{"formula": "wurtzite AlN", "case": "Ag-on-Al substitution, charge -2, atom: N with 3 Al at 1.80 to 1.81 Å and 1 Ag at 2.24 Å, 2.2 Å from the defect", "xc": "r²SCAN", "ground-state partial charge on nitrogen from Bader analysis [e]": -2.23, "defect-induced change in the Bader charge on nitrogen [e]": 0.17}
{"formula": "T-phase (P42/nmc) HfO2 (112) film with 8 layers of metal ions and vacuum on both sides", "case": "indexed with a = 3.6 Å, b = 3.6 Å, c = 5.2 Å, clean slab biaxially strained by -3%", "xc": "r2SCAN+rVV10", "remark": "this method missed its lab check; it may have no barrier to the lower form; only metastable", "surface relaxation of the metal-layer spacing d_1,2 compared with the bulk crystal (first layer outermost, mean of both surfaces) [%]": -13.6, "surface relaxation of the metal-layer spacing d_2,3 compared with the bulk crystal (first layer outermost, mean of both surfaces) [%]": 3.8, "surface relaxation of the metal-layer spacing d_3,4 compared with the bulk crystal (first layer outermost, mean of both surfaces) [%]": 3.3, "surface relaxation of the metal-layer spacing d_4,5 compared with the bulk crystal (first layer outermost, mean of both surfaces) [%]": -2.3}
{"formula": "Ir_5 on clean β-Si3N4(0001)", "case": "unreacted adsorbed state", "xc": "r2SCAN+rVV10", "remark": "this method missed its lab check; the surface is metastable, as it has a lower form; the flat form isn't level", "energy of the heaped or upright form less the flat-lying form [eV]": 0.11}
{"formula": "reaction cyclo[CCCHCHCHCH]* → CCHCHCHCHC* on Si-terminated C54-TiSi2(111)", "xc": "RPBE//rev-vdW-DF2", "remark": "the surface itself rearranges; a much lower path may exist", "forward barrier Ea,fwd, referenced to the adsorbed reactant [eV]": 2.38}